DFT results

We ran DFT-r2SCAN on the SrAuAs (11-20) surface (No. 187) (8.8 Å film) and found that its mean distance to the nearest neighbour is 2.705 Å, its distance between the film's outermost nuclei is 6.855 Å and its shortest distance between two atoms is 2.466 Å.
We ran DFT-r2SCAN on the AgRu (11-20) surface (No. 166) (9.5 Å film) and found that its mean distance to the nearest neighbour is 2.622 Å, its distance between the film's outermost nuclei is 8.527 Å and its shortest distance between two atoms is 2.460 Å.
We ran DFT-r2SCAN on the Ir2Rh (110) surface (No. 139) (9.5 Å film) and found that its mean distance to the nearest neighbour is 2.643 Å, its distance between the film's outermost nuclei is 7.540 Å and its shortest distance between two atoms is 2.617 Å.
When the TaNb6Ru7 (100) surface (No. 12) (9.2 Å film) is calculated with DFT-r2SCAN, the mean distance to the nearest neighbour is 2.576 Å, the distance between the film's outermost nuclei is 7.605 Å and the shortest distance between two atoms is 2.411 Å.
We ran DFT-r2SCAN on the CaPd4In2 (100) surface (No. 136) (7.8 Å film) and found that its mean distance to the nearest neighbour is 2.659 Å, its distance between the film's outermost nuclei is 6.896 Å and its shortest distance between two atoms is 2.591 Å.
We ran DFT-r2SCAN on the PtSbAs (010) surface (No. 14) (9.4 Å film) and found that its mean distance to the nearest neighbour is 2.521 Å, its distance between the film's outermost nuclei is 8.008 Å and its shortest distance between two atoms is 2.421 Å.
We ran DFT-PBEsol on the MgNbCo2 (110) surface (No. 123) (6.4 Å film) and found that its mean distance to the nearest neighbour is 2.507 Å, its distance between the film's outermost nuclei is 4.627 Å and its shortest distance between two atoms is 2.373 Å.
When the (010) surface of MoSi3C4 (Cm) (4.6 Å film) is calculated with DFT-r2SCAN, the mean distance to the nearest neighbour is 1.837 Å, the distance between the film's outermost nuclei is 3.244 Å and the shortest distance between two atoms is 1.779 Å.
We ran DFT-r2SCAN on the Ca2RhAl3 (10-10) surface (No. 194) (9.6 Å film) and found that its mean distance to the nearest neighbour is 2.784 Å, its distance between the film's outermost nuclei is 8.132 Å and its shortest distance between two atoms is 2.610 Å.
When the Na2CdSTe (11-20) surface (No. 156) (11.4 Å film) is calculated with DFT-HSE06, the mean distance to the nearest neighbour is 2.679 Å, the distance between the film's outermost nuclei is 9.775 Å and the shortest distance between two atoms is 2.443 Å.
We ran DFT-r2SCAN on the (010) surface of Sc4BBrCl4 (C2/m) (3.6 Å film) and found that its mean distance to the nearest neighbour is 2.404 Å, its distance between the film's outermost nuclei is 3.845 Å and its shortest distance between two atoms is 2.225 Å.
When a sheet of NaSnBr3 (No. 36) (1 layer) is calculated with r²SCAN+rVV10, the mean distance to the nearest neighbour is 2.852 Å, the height between the outermost atoms is 7.208 Å, the lattice constant a is 4.229 Å and the lattice constant b is 7.315 Å.